DFT results

NaGe2N3 in Cmc21 / r2SCAN+rVV10 / computed Kane energy at the minimum direct band gap: 3.09 eV
Sn2SeS in #160 / r2SCAN meta-GGA / ΔE_f: -0.40 eV per atom
Sc3Be8P8 in #164 / DFT (PBEsol) / electrical resistivity of a square nanowire 8 nm wide at 300 K: 40.8 μΩ cm
α-tin monosulfide in #62 / optB86b-vdW / volumetric mass density: 5.13 g/cm^3 / E_compound − E_competing phases: -120 meV atom⁻¹; vs expt.: density 5.27 g/cm³
barium hexafluoroplumbate in #2 / r2SCAN+rVV10 / volumetric mass density: 6.44 g/cm^3 / E_coh per atom: 4.32 eV per atom
KZnAs in P63/mmc / r2SCAN+rVV10 / computed Kane energy at the minimum direct band gap: 8.52 eV
strontium diazenide in #139 / r2SCAN+rVV10 / net magnetization: 0.00 Bohr magnetons per atom
GeMoAsTe2 in #164 / r2SCAN meta-GGA / conduction-band density of states effective mass: 2.65 m_0 / smallest principal value of the conduction-band effective mass tensor: 0.56 m_0 / energy separation to the next conduction band at the CBM: 0.00 eV / hole density-of-states effective mass: 2.03 m_0 / smallest principal effective mass of holes: 1.36 m_0 / energy separation between the highest and second-highest valence bands at the VBM k-point: 0.14 eV
NbTcSb in #216 / r2SCAN meta-GGA / volumetric mass density: 8.61 g/cm^3 / E_coh per atom: 5.22 eV per atom / Fermi-level density of states: 1.18 per eV per atom
Pb2TeI2 in #166 / vdW-DF3-opt2 / volumetric mass density: 6.79 g/cm^3 / E_compound − E_competing phases: 9 meV atom⁻¹
LaAuAl4Ge2 in #166 / r2SCAN meta-GGA / computed band gap: 0.00 eV
KB2F7 in #7 / r2SCAN meta-GGA / high-frequency dielectric constant ε_∞: 1.79
LuYRuPt in #216 / r2SCAN meta-GGA / cell volume per atom: 19.5 Å^3/atom
TiNiBe4 in #187 / r2SCAN meta-GGA / room-temperature resistivity: 27.8 μΩ cm
Li5VOF5 in #12 / r2SCAN+U / computed band gap: 3.21 eV
LiSn2S4 in C2/m / r2SCAN meta-GGA / ΔE_f: -0.65 eV per atom
CuAl2SiP3Se in #31, temperature: 300 / Boltzmann equation in PET-MAD, on a structure that the potential relaxed and DFT didn't / MLIP-BTE fraction of phonon thermal conductivity arising from intermode tunneling at 300 K: 1 % / MLIP-BTE ratio of four-phonon to total scattering for heat-conducting modes at T = 300 K: 6 % / mean free path above which phonons carry half of the heat at 300 K (Boltzmann transport, machine-learned potential): 196.1 nm
W2CrB4 in #71 / r2SCAN meta-GGA / net magnetization: 0.00 Bohr magnetons per atom
Li5Pt4Bi4 in #215 / r2SCAN+rVV10 / ΔE_f: -0.47 eV per atom
YThScGa6 in #187 / r2SCAN meta-GGA / cell volume per atom: 20.7 Å^3/atom
LiCu2VS4 in Fmm2 / r2SCAN meta-GGA / volumetric mass density: 3.24 g/cm^3 / E_compound − E_competing phases: 16 meV atom⁻¹ / E_coh per atom: 4.12 eV per atom
HfBeAs in #194 / r2SCAN meta-GGA / cell volume per atom: 14.7 Å^3/atom
CrTiO5 in #85, start: r²SCAN / GW (G0W0 from r2SCAN) / computed band gap: 2.90 eV
ThCu2P2 in P-3m1 / a relaxation time of 10 fs in r2SCAN with spin-orbit coupling / (S²σ)_max for electron doping (CRTA, τ = 10 fs, T = 600 K): 32.6 μW/(cm K²) / peak thermoelectric power factor (PF) for holes at 600 K with a constant relaxation time of 10 fs: 45.7 μW/(cm K²)
TlAsO3 in #148 / r2SCAN+rVV10, averaged at 300 K / average effective mass of holes: 0.52 m_0
PbBi2Te2 in #164, wavelength: 350, thickness: 10 / DFT (PBEsol) (remark: only rough, in a semimetal) / E_p,mid/E_p,max of the three principal plasma energies: 1
SrZnSbF in #129 / r2SCAN+rVV10 / ΔE_f: -2.00 eV per atom
TlAu(SeO4)2 in #12 / r2SCAN meta-GGA / ΔE_f: -0.59 eV per atom
PtZnAs in F-43m / r2SCAN meta-GGA / volumetric mass density: 10.53 g/cm^3 / E_compound − E_competing phases: 178 meV atom⁻¹ / E_coh per atom: 3.71 eV per atom / Fermi-level density of states: 0.38 per eV per atom
KAsF6 in R3m / r2SCAN+rVV10 / net magnetization: 0.00 Bohr magnetons per atom
yttrium sulfate in #60 / r2SCAN meta-GGA (remark: without LO-TO splitting) / highest phonon wavenumber at q = 0 (without LO–TO splitting): 1274 cm⁻¹
ZrRe2 in #194 / r2SCAN, from the optical spectrum / intraband plasma energy ħω_p: 4.15 eV